First-principles data

formula	space group	case	method	remark	result
clean (10-10) surface of ruthenium	-	etch step SF6(g) → 2 F (each on 2 Ru) + SF4 (on 1 Ru), where the SF4 is held only through its F, with no bond from its S to the surface (SF6 breaking its S-F bond), surface unit cell of 0.92 nm²	r2SCAN+rVV10	not checked against measurements; its electronic state is in doubt; r2SCAN+rVV10's magnetism here may be an artefact	activation barrier (from the adsorbed state) 0.14 eV; overall barrier (largest rise from any state to a later one) 0.14 eV
Si-substituted AlSb (F-43m, 1.56% Si occupancy on the Sb site, 2.7×10²⁰ cm⁻³)	-	neutral dopants in a periodic supercell, lattice constants fixed at the undoped r2SCAN+rVV10 values, without SOC	r2SCAN meta-GGA	not checked against measurements	Fermi level below the valence band edge 0.109 eV; Fermi level below the conduction band edge 1.559 eV
silicon	-	substitutional Se adjacent to substitutional Sn, net spin moment: 1 μB for charge +1, 0 μB for charge 0	HISS	from an extrapolated curve; such barriers missed their lab check, and real ones can be far lower	classical capture barrier from the configuration-coordinate curves (electron capture at charge +1) 0.78 eV
the gas-phase dissociative electron attachment e⁻ + NbCl5(thf) → NbCl4(thf) + Cl⁻	-	thf: tetrahydrofuran	B2GP-PLYP-D3(BJ)//ωB97X-D3(BJ)	not checked against measurements	thermochemical threshold energy at 0 K -0.48 eV
Li/P co-doped rocksalt AlN with 4.17% Li and 4.17% P on the cation sites	-	σ = 0, single SQS configuration, Al44Li2P2N48	HSE06 on r2SCAN+rVV10 geometries	not checked against measurements	highest filled level relative to the wurtzite phase's (aligned at the anions) 0.26 eV; lowest empty level relative to the wurtzite phase's (aligned at the anions) -0.43 eV
silicon carbide	P63mc	Cr_Si at the C-core 90° Shockley partial in the basal plane, 4H polytype, Burgers vector 1/3⟨1-100⟩, line along ⟨11-20⟩, glide plane (0001), core structure: glide set, with the single-period reconstruction, one defect per 12.3 Å of line	HSE06 on r2SCAN geometries	the same calculation in r2SCAN missed its lab check in Si	binding energy to the dislocation (positive if they attract, charge 0) 1.00 eV; binding energy to the dislocation (positive if they attract, charge -1) 1.08 eV
loss of one Cl atom from adsorbed Al(CH3)Cl2 to the surface, forming Al(CH3)Cl* and Cl*, on Al-terminated NiAl(100)	-	-	harmonic transition-state theory on optB88-vdW//rev-vdW-DF2	the same calculation in rev-vdW-DF2 missed its lab check on barriers	log10 of the forward rate constant in s⁻¹ (200 °C) 10.6; log10 of the forward rate constant in s⁻¹ (300 °C) 11.0; log10 of the forward rate constant in s⁻¹ (400 °C) 11.3; log10 of the backward rate constant in s⁻¹ (300 °C, per site at unit coverages) 11.1; log10 of the reaction probability per collision from the gas (300 °C) 0.0
amorphous Cu50Zr50 with one added Pt atom	-	geometry-optimized from the largest cavities, site average	RPBE on r2SCAN geometries	not checked against measurements; a learned potential made the glass; other atoms move most in some hops	solution energy at the easiest hop's saddle (against bulk Pt) -0.90 eV
amorphous In-Ga oxide (In:Ga = 1:2)	-	H atom (neighbours Ga at 1.56 Å (which has 4 O); nearest O at 2.56 and 2.59 Å) at an O vacancy holding one H (charge -1; as H on metal; the missing O was bonded to 1 In and 2 Ga; nearest metals Ga at 1.6 Å, In at 1.7 Å, Ga at 2.1 Å, Ga at 3.2 Å and Ga at 3.8 Å)	HSE06 on r2SCAN geometries	such values missed their lab check, which had only other elements; a learned potential made the glass; metals trap two of the electrons, and in HSE06 such forms are almost never as stable as charge +1	quadrupole coupling C_Q of ²H 0.077 MHz; field-gradient asymmetry η 0.05
HfSiO4 with an amorphous structure	-	reaction Si-O + H2S → Si-SH + H-O of one molecule with one Si-O bond, at the top of the reaction barrier for one typical 1.62 Å bond, first shell of attacked Si: 4 O, of departing O: 2 Si, starting angle at O 138°	r2SCAN+rVV10	a learned potential made the glass	Bader charge of the attacked Si 3.16 e; Bader charge of the leaving O -1.53 e; Bader charge of the molecule's S -0.44 e; Bader charge of the transferred H 0.49 e
amorphous InGaZnO_x (In/Ga/Zn molar ratio 5/1/3)	-	O atom (bonded to 3 In and 1 Zn at 2.00 to 2.23 Å), pristine, quenched model 6	r2SCAN with semicore states	such values missed their lab check; a learned potential made the glass; the sign means little, as η is near 1	quadrupole coupling C_Q of ¹⁷O -1.45 MHz
gaseous SiPh	-	name: phenylsilicon	binary-encounter-Bethe (BEB) theory on G0W0 levels//ωB97X-D3(BJ)	not checked against measurements	total electron-impact ionization cross section at 50 eV 17.6 Å²; total electron-impact ionization cross section at 70 eV 18.0 Å²; total electron-impact ionization cross section at 100 eV 17.1 Å²; total electron-impact ionization cross section at 200 eV 13.1 Å²; total electron-impact ionization cross section at 500 eV 7.48 Å²; total electron-impact ionization cross section at 1000 eV 4.49 Å²
CH2CH2CHCHCH2CHCHCH ring adsorbed on Rh(100)	-	-	rev-vdW-DF2	some starts fell apart, so it may be short-lived	net Bader charge on the adsorbate -0.17 e; work function change on adsorption (one adsorbate per 1.16 nm²) -0.98 eV; highest harmonic wavenumber of the adsorbate 3000 cm-1
aqueous conversion of [TiO(C9H7NO)(H2O)4]²⁺ (distorted octahedral, singlet, ligand bound by 1 phenolic O, protonated at ring N) to [Ti(C9H7NO)(OH)2(H2O)3]²⁺ (octahedral, singlet, ligand bound by 1 phenolic O, protonated at ring N)	-	balanced by liquid water; ligand, in any protonation state: 8-hydroxyquinolinate	PBE0-D3(BJ)/SMD//B3LYP-D4 with no outer waters	not checked against measurements	standard Gibbs energy change at 25 °C -12.2 kJ/mol
α-cristobalite SiO2(101) slab with single (Q3) silanols at a coverage of 4.9 nm⁻²	-	surface O atom (bonded to H and Si, and to In of the adsorbate; donating an H bond to O; 0.3 Å below the adsorbate-free surface's top heavy atom) beside intact adsorbed InMe2Cl, adsorbate coverage of 0.61 per nm²	r2SCAN ΔSCF on r2SCAN+rVV10 geometries	its lab check passed, but had no case like this	core-level O 1s binding energy (from the vacuum level of the adsorbate-free surface, calibrated to one measured line) 538.99 eV; core-level O 1s binding-energy shift (relative to the substrate's own line) 1.02 eV; initial-state part of the O 1s shift (relative to the substrate's own line) 0.96 eV; final-state (screening) part of the O 1s shift (relative to the substrate's own line) 0.06 eV
amorphous In-Zn oxide (In:Zn = 1:3)	-	In atom (bonded to 6 O at 2.09 to 2.27 Å), defect-free, quenched sample 5	LAK on r2SCAN geometries	such values missed their lab check, which had only other elements; a learned potential made the glass; the sign means little, as η is near 1	quadrupole coupling C_Q of ¹¹⁵In 160 MHz
clean β-Si3N4(10-10) surface	-	C atom (bonded to 3 H and C) of intact adsorbed EtSH, adsorbate coverage of 0.76 per nm²	r2SCAN ΔSCF on r2SCAN+rVV10 geometries	not checked against measurements	core-level C 1s binding-energy shift (relative to C bonded to 3 H and C in gaseous EtSH) 0.23 eV; initial-state part of the C 1s shift (relative to C bonded to 3 H and C in gaseous EtSH) 1.28 eV; final-state (screening) part of the C 1s shift (relative to C bonded to 3 H and C in gaseous EtSH) -1.05 eV
amorphous In-Ga-Zn oxide (In:Ga:Zn = 1:3:2)	-	O atom (bonded to 2 In and 1 Ga; 3.89 Å from the defect) at interstitial H (charge +1; as a hydroxyl; nearest metals Zn at 2.3 Å, In at 2.6 Å, Ga at 2.8 Å, Zn at 2.9 Å and Ga at 2.9 Å)	LAK on r2SCAN geometries	such values missed their lab check; a learned potential made the glass; includes a lasting rearrangement of the glass	quadrupole coupling C_Q of ¹⁷O 5.08 MHz
adsorbate-free Ir(111)	-	band of the umbrella of CH3 bonded to Si (3 modes per cell) at the reacting site before the step Cl* + SiMe3* → SiMe3Cl (earlier: SiMe3Cl dissociates at its bond to Cl), 1.0 nm² supercell	r2SCAN+rVV10	such values missed their lab check in r2SCAN+rVV10	harmonic wavenumber of the band's lowest mode 1243 cm-1; harmonic wavenumber of the band's highest mode 1255 cm-1
missing O atom with 2 H atoms added, near the boundary of amorphous Al2O3 on amorphous SiO2	-	5.2 Å from interface 1 on the amorphous Al2O3 side	HSE06 hybrid DFT	one site in one model; the passivant doesn't stay bonded at the defect	net spin moment (charge state +4) 0.00 μB
CaTiO3 perovskite, 1 Ca replaced by K and 1 Ti replaced by Nb, 8 formula units	-	SQS, no configurational averaging, zero stress, space group: P1, pseudocubic axes: a ≤ b ≤ c	PBEsol on r2SCAN+rVV10 geometries	not checked against measurements	mean Born effective charge of Ca along a 2.44 e; mean Born effective charge of Ca along b 2.43 e; mean Born effective charge of Ca along c 2.51 e; mean Born effective charge of K along a 1.15 e; mean Born effective charge of K along b 1.21 e; mean Born effective charge of K along c 1.10 e
zinc oxide	-	N-on-O substitution adjacent to a S-on-O substitution, charge-state-specific ground-state geometry	DD-r2SCAN	not checked against measurements	lowest principal value of the elastic dipole (positive if it expands the crystal) (charge -1, Fermi level at the valence band top) 11.8 eV; middle principal value of the elastic dipole (positive if it expands the crystal) (charge -1, Fermi level at the valence band top) 12.8 eV; highest principal value of the elastic dipole (positive if it expands the crystal) (charge -1, Fermi level at the valence band top) 13.1 eV
α-Al2O3	R-3c	Cl on O's site next to Y on Al's site, charge +2, spin 1/2, about C1 symmetry, nucleus: O with 4 Al at 1.87 to 2.01 Å, 2.47 Å from the atom with the most spin	HSE06 hybrid DFT	-	principal ¹⁷O hyperfine value (smallest in size) 2.92 MHz; principal ¹⁷O hyperfine value (middle in size) 2.99 MHz; principal ¹⁷O hyperfine value (largest in size) -44.8 MHz; core-polarization part of the isotropic ¹⁷O hyperfine coupling 13.1 MHz
single N atom inserted into amorphous TaC	-	not ZPE-corrected, mean across cells	PBEsol on rescaled r2SCAN geometries	not checked against measurements; a cell of the glass isn't fully settled; the settled glass's own saddles weren't calculated, which makes the barrier unsure; the chain of hops may not join up in DFT; an unconverged hop may be higher; for H in metallic glasses such barriers are mostly above the measured ones; a learned potential made the glass	activation energy of permeation (per atom, from N2 gas) 1.75 eV